{"formula": "Ti2ZrPb3O9", "sg": "Pm, No. 6", "case": "-1% strain applied along the [010] axis", "xc": "r²SCAN", "remark": "doubtful", "directionally averaged hole effective mass (harmonic mean) [m_e]": 0.565}
{"formula": "ceria (CeO2)", "sg": "Fm-3m, No. 225", "xc": "LDA", "directionally averaged hole effective mass (harmonic mean) [m_e]": 1.339}